Task: estimate the GGA-PBEsol result for Cs4Pd2Te3Se (No. 36) (Cm order with 50% unlike pairs).
Answer: average high-frequency dielectric constant 7.527 and isotropically averaged refractive index n(λ → ∞) 2.744

Task: estimate the GGA-PBEsol result for CsMg4SbBi2 (No. 123) (remark: doubtful).
Answer: average high-frequency dielectric constant 10.76 and isotropically averaged refractive index n(λ → ∞) 3.279